Calculated properties

At the WC level, tantalum pentoxide (Cm) shows a computed band gap of 3.0 eV. In experiments on Ta2O5 (phase not stated), the band gap is 4.0 eV (n-type).
According to PBEsol, Si$_{2}$CGe (P3m1) has a volume of 15 Å³/atom.
According to LDA, L10 PtZn (+1% biaxial strain in the (001) plane) (remark: without LO-TO splitting) has a highest zone-center phonon frequency of 212 cm-1.
At the PBE level, In3GaP4 (R3m) shows a lattice constant a of 4.135 Å, a lattice constant c of 40.60 Å, a density of 4.458 g/cm³, a mean distance to the nearest neighbour of 2.503 Å, a shortest distance from Ga to its first shell of neighbours of 2.384 Å and a longest distance from Ga to its first shell of neighbours of 2.492 Å.
At the PBEsol level, a 2D slab of CoPd$_{5}$Br$_{2}$ shows a density of states within about 0.2 eV of the Fermi level of 1.200 states/eV per atom, a spin polarisation near the Fermi level of -52.25 % and a largest spin moment on one atom of 2.344 μB.
At the SevenNet-l3i5 (machine-learned potential) level, L12-ordered PtFe$_{3}$ shows a bulk modulus of 161 GPa.
At the LAK level, a sheet of Mo2SSe3 (-1.5% uniaxial strain along a shortest lattice vector) (remark: doubtful) shows an electron affinity of 3.6 eV.
At the PBE level, LiInSeTe (I2$_{1}$2$_{1}$2$_{1}$) shows a volume of 30 Å³/atom.
At the PBEsol level, ordered Cd$_{0.75}$Zn$_{0.25}$ (Pm-3m) shows a volume of 19 Å³/atom.
At the PBE level, ordered Ge$_{0.5}$Si$_{0.5}$O$_{2}$ (Cmmm) (+1% biaxial strain in the (100) plane) shows a lattice constant a of 6.105 Å, a lattice constant b of 6.264 Å, a lattice constant c of 2.829 Å, a density of 5.057 g/cm³, a mean distance to the nearest neighbour of 1.830 Å and a shortest distance from O to its first shell of neighbours of 1.816 Å.
At the BLYP level, In$_{4}$Al$_{2}$N$_{3}$As$_{3}$ (P3m1) shows a density of states within about 0.4 eV of the Fermi level of 0.110 states/eV per atom.
According to PBEsol, a 2D slab of IrMoSe$_{4}$ has a largest spin moment on one atom of 0.835 μB.